Simulation summary

Crystal; Symmetry; Functional; Result
Pd6La2Sb; R-3m; r²SCAN; net spin moment 0.00 μB per atom
AlHg2AgS4; I-42m; Boltzmann equation in the hybrid HSE06; "fractional contribution of the wave-like channel to κ_ph at T = 300 K (BTE, HSE06 force constants) 15.63 %; lattice thermal conductivity anisotropy ratio κ_max/κ_min at 300 K (BTE, HSE06) 1.24; lattice thermal conductivity along the least conductive direction at 300 K (BTE, HSE06) 0.71 W/(m K); mean relative phonon linewidth at 300 K (BTE, HSE06) 5.45 %; average κ_L at 300 K (HSE06, BTE) 0.82 W/(m K); average lattice thermal conductivity at 300 K for a grain size of 20 nm (HSE06) 0.416 W/(m K)"